- Sr2Pt2In in Immm: r²SCAN magnetization M 0.00 μ_B/atom